DFT results

HSE06+D3(BJ) predicts that the tin platinum sulfide SnPtS<sub>4</sub> (P-3m1) (+1.5% [1-100] uniaxial strain) has a theoretical E<sub>g</sub>^dir of 2.194 eV.
r2SCAN+rVV10 gives MgZrN2 (R-3m) (-2% biaxial strain in the (0001) plane) an E<sub>strain</sub> of 16.10 meV per atom and an average in-plane normal stress (+ tensile, − compressive) of -11.44 GPa.
MACE-MPA-0 (machine-learned potential) gives the scandium gallium oxide Sc<sub>3</sub>GaO (P6<sub>3</sub>/mmc) a stiffness matrix element C44 of 21.16 GPa, a Voigt-Reuss-Hill Poisson ratio ν<sub>VRH</sub> of 0.286, a longitudinal sound velocity v<sub>l</sub> (polycrystalline) of 5.888 km/s, a transverse wave speed c<sub>T</sub> in a polycrystalline solid of 3.222 km/s and a Debye temperature derived from elastic moduli of 417.6 K.
r2SCAN+D4 predicts that Ca2As3PN8 (P1) has a hole effective mass m<sub>h</sub>* harmonically averaged over directions of 1.422 m_0.
SevenNet-l3i5 (machine-learned potential) gives CaPdAg<sub>4</sub> intermetallic (F-43m) a cell volume per atom of 20 Å^3/atom.
DFT (r2SCAN) gives the cesium lead bromide CsPbBr<sub>3</sub> (I4/mcm) ((110) biaxial strain, ε = -0.8%) an ε<sub>zz</sub> (z normal to the (110) plane) of 0.470 %.
TPSS predicts that Li<sub>5</sub>Ni intermetallic (P-62m) has a cell volume per atom of 15 Å^3/atom.
MACE-MPA-0 (machine-learned potential) predicts that CoPt<sub>2</sub>Al<sub>4</sub> intermetallic (R-3m) ((0001) biaxial strain, ε = -1.2%) (remark: without LO-TO splitting) has an ω<sub>max</sub>(Γ) of 330 1/cm.
HISS+SOC gives Ga<sub>3</sub>AlP<sub>3</sub>Sb (R3m) a theoretical band gap of 0.8 eV.
DFT (PBEsol) predicts that MgZn<sub>2</sub>S<sub>2</sub>Te (P3m1) has a Debye temperature derived from elastic moduli of 281.7 K.
DFT (PBEsol) predicts that C1 N2 Ta2 W1 (Amm2) (remark: doubtful) has an intrinsic resistivity at 300 K of 22 micro-ohm cm.
DFT (PBEsol) gives AlB2-type HfB<sub>2</sub> a N(E) within ~0.2 eV of E<sub>F</sub> of 0.093 states/eV per atom.
DFT (r2SCAN) gives Sc2VZn (P4/mmm) (remark: not the ground state; doubtful) a formation enthalpy of 0.0 eV atom⁻¹.
DFT (LDA) predicts that AgCu3Ga2 (P3m1) (remark: doubtful: it includes the strain energy of another functional's geometry) has a formation enthalpy of 0.0 eV atom⁻¹.
r2SCAN+D3(BJ)+SOC predicts that Hg<sub>2</sub>ZnSeTe<sub>2</sub> (Imm2) (-2.4% [100] uniaxial strain) has an E<sub>strain</sub> of 2.671 meV per atom and an axial stress under uniaxial loading (tensile positive) of -1.186 GPa.
DFT (PBEsol) predicts that the magnesium mercury zinc telluride Mg<sub>2</sub>Hg<sub>3</sub>Zn<sub>3</sub>Te<sub>8</sub> (P3m1) (remark: without LO-TO splitting) has an ω<sub>max</sub>(Γ) of 277 1/cm.
rVV10 predicts that GeInSbSe (P3m1) has a bulk modulus of 32 GPa.
MACE-MPA-0 (machine-learned potential) gives Sc<sub>4</sub>PAsBiSb (P2/m) (remark: without LO-TO splitting) an ω<sub>max</sub>(Γ) of 300 1/cm.
HSE03+SOC predicts that PtZn<sub>3</sub> intermetallic (I4/mmm) has a theoretical band gap of 0.0 eV.
DFT (r2SCAN) predicts that the lead cadmium tin antimonide PbCdSn<sub>2</sub>Sb<sub>4</sub> (I-4) (remark: without LO-TO splitting) has an ω<sub>max</sub>(Γ) of 168 1/cm.
DFT (r2SCAN) predicts that the magnesium aluminum niobium oxide Mg<sub>2</sub>AlNbO<sub>6</sub> (Fm-3m) has an electron effective mass of 0.35 m_0.
DFT (r2SCAN) gives Sc3InN4 (I4/mmm) (at 3 GPa) a volume change of -1.411 %.
DFT (PBEsol) predicts that ordered HgSe<sub>0.75</sub>S<sub>0.25</sub> (Amm2) (at 4 GPa) has a cell volume per atom of 27 Å^3/atom.
DFT (PBEsol) predicts that the copper silicide Cu<sub>2</sub>Si (P4/nmm) has a theoretical band gap of 0.0 eV.